Ga2InSb3 (Imm2, no. 44) / PBE / volume per atom: 32.1 Å^3/atom
BiLaOSSe, sheet / HSEsol / electron affinity χ: 4.36 eV